Simulation summary

## Ba3La4O9 (space group No. 148)
DD-r2SCANH results
theoretical energy gap: 5.27 eV

## cristobalite-type AlPO4 (space group I-4)
r2SCAN+rVV10 results
theoretical energy gap: 6.49 eV
measured: AlPO4 (phase not stated): optical gap 8.1 eV

## CN3NbW3 (space group No. 156)
LDA results
ΔEf: -0.65 eV per atom

## As3Ga7P3Sb (space group No. 160)
HSE06 results
theoretical energy gap: 0.60 eV

## MgPd2Ga (space group Cmcm)
GGA-PBEsol results
remark: without LO-TO splitting
top zone-centre optical mode: 307 cm-1

## ordered Mg0.5Zn0.5S (space group No. 115)
OFR2 results
relative energy E_rel (reference: R3m structure): -2.28 meV atom⁻¹

## Ga2O5Zn2 (space group No. 160), biaxially strained by -3% in the (10-10) plane
GGA-PBEsol results
atomic volume: 10.7 Å³ per atom

## MoTa2 (space group No. 69)
PET-OMat-S (machine-learned potential) results
lowest zone-center optical phonon frequency (negative if imaginary): 92.44 cm-1